Calculated properties

1. ZnIn2GeN4 (space group Pna21): r²SCAN calculated energy gap 0.7 eV
2. Zn2TeSe (space group #160): HSE calculated energy gap 1.5 eV [experimental value: ZnSe0.5Te0.5 (alloy, F-43m): band gap 2.12 eV]